Ta substituting for one Ru atom at a depth of 0.3 Å in Ru(10-11); rev-vdW-DF2 (remark: this method missed its lab check on pure metals); substitution energy of Ta for Ru relative to bulk Ta and bulk Ru -0.78 eV; segregation energy E_seg with respect to the same type of site at a depth of 4.4 Å (negative if this site is favoured) -0.03 eV